DFT results

Q: What does optB88-vdW//rev-vdW-DF2 give for the reaction Ru(tmm)(CO)3* → Ru(tmm)(CO)2* + CO* on Ru(0001) precovered with 7.5 NH per nm² (1.59 nm² cell, tmm: trimethylenemethane) (remark: the same calculation in rev-vdW-DF2 missed its lab check on clean surfaces' barriers; the barrier may be too high, as the path starts above the reactants' lowest state; an earlier saddle may be higher; the clean surface's value is doubtful)?
A: The energy of the transition state less that on the clean surface, both relative to the gas is 1.08 eV.

Task: estimate the HSE06-D3(BJ)//r²SCAN+rVV10 result for the etch step (*Ge)2(*GeH)SiF + HF(g) → (*Ge)2SiF2 + *GeH2 (HF breaking the Si-Ge dimer bond) on Si0.5Ge0.5(100)-(2×1), with one H on each dimer atom (at a site where one Si atom starts bonded to F at 1.61, Ge at 2.38, Ge at 2.39, Ge at 2.45 Å, 1.22 nm² cell) (remark: r2SCAN+rVV10 missed its lab check on barriers; one random arrangement of the alloy).
Answer: activation barrier (from the adsorbed state) 1.42 eV, transition-state energy (relative to the separated reactants) 1.15 eV and reverse barrier 2.43 eV